Simulation summary

| crystal | symmetry | method | smallest interatomic separation [Å] |
|---|---|---|---|
| Hf2TiC2 | C2/m | DFT-r2SCAN | 2.094 |
| AgInSeTe | Cc | DFT-HSE06 | 2.618 |